DFT results

formula  symmetry  method  remark  total magnetic moment per atom [μB per atom]
Be₂NaRbF₆  C2/c, no. 15  PBEsol  -  0.00
NaSb  P212121  HSE06  -  0.00
CeMg7NiIn  Immm  r2SCAN  -  0.10
In4Se3  R-3m  r2SCAN  -  0.00
CrCs₂I₄Br  P4/mmm, no. 123  r2SCAN+U  the magnetic order is undecided  0.00
Re₃TiB₂  Fmm2, no. 42  r2SCAN  -  0.00
Zr2CrCd3  Pc  PBE  -  0.00
NiCdF₅  C2/c, no. 15  HSE06  -  0.00
rock-salt BaSe  -  HSEsol  -  0.00
CaBF₅  I4̄m2, no. 119  HSE06  -  0.00
Hf6Zr2Co  Amm2  r2SCAN  -  0.00
CdLa₂GeO₆  R3̄, no. 148  r2SCAN  -  0.00
VCaO₃  P4mm, no. 99  r2SCAN+U+rVV10  -  0.00
Hg3(AsO4)I  Cc  HSE06+D3  -  0.00
VLiCl₃  P3̄m1, no. 164  PBE  -  0.00
chalcopyrite AlGaAs₂  -  HSE06  -  0.00